half-Heusler zirconium nickel stannide (F4̄3m) / GGA-PBEsol (remark: without LO-TO splitting) / highest zone-center phonon 231 cm⁻¹
lanthanum monoantimonide (P4/mmm), lattice parameters set to PuSb values / GGA-PBEsol (remark: without LO-TO splitting) / highest zone-center phonon 189 cm⁻¹
MnRb₃Cl₅ (I4/mcm) / GGA-PBEsol (remark: without LO-TO splitting) / highest zone-center phonon 315 cm⁻¹
Au₂Rh₂Ba₄CN (I4/mmm) / MACE-MPA-0 (machine-learned potential) (remark: without LO-TO splitting) / highest zone-center phonon 648 cm⁻¹